First-principles data

formula; symmetry; method; formation energy [eV/atom]
Co3Zn2Al; I4/mmm, No. 139; PET-OMat-S (machine-learned potential); -0.18
La2Au6Zn; P-3m1, No. 164; HSE06 hybrid DFT; -0.62